DFT results

Formula, System, Functional, Remark, Log10 of the forward rate constant in s⁻¹ (200 °C), Log10 of the forward rate constant in s⁻¹ (300 °C), Log10 of the forward rate constant in s⁻¹ (400 °C), "Log10 of the backward rate constant in s⁻¹ (300 °C, per site at unit coverages)", Log10 of the reaction probability per collision from the gas (300 °C)
reaction Ru(C6H6)(chd)* → Ru(cyclo[CCHCHCHCHCH])(chd)* + H* on Ru(10-11), "chd: 1,3-cyclohexadiene", harmonic transition-state theory on optB88-vdW//rev-vdW-DF2, the same calculation in rev-vdW-DF2 missed its lab check on barriers, 8.1, 9.1, 9.8, -18.3, 0.0